DFT results

3C-SiC (space group F-43m), Pt on Si's site, 3C polytype, charge -1, spin 3/2, about Td symmetry, nucleus: Pt with 4 C at 2.07 Å, part of the defect and with the most spin | HSE06 | site spin magnetisation (Voronoi-cell integration) 0.924 electrons | local s-channel spin population (PAW-sphere projection) -0.003 electrons | integrated p spin density inside the atomic PAW sphere 0.077 electrons | d-orbital spin population in the atom's PAW sphere 0.575 electrons
m-HfO2, F_{O}–La_{Hf} pair, charge -1, spin 1/2, on the O site with 3 Hf at a mean 2.08 Å, about C1 symmetry, nucleus: Hf with 7 O at 2.07 to 2.25 Å, 3.17 Å from the atom with the most spin | HSE06 (remark: this charge is never the stable one) | site spin magnetisation (Voronoi-cell integration) 0.177 electrons | local s-channel spin population (PAW-sphere projection) 0.001 electrons | integrated p spin density inside the atomic PAW sphere 0.003 electrons | d-orbital spin population in the atom's PAW sphere 0.147 electrons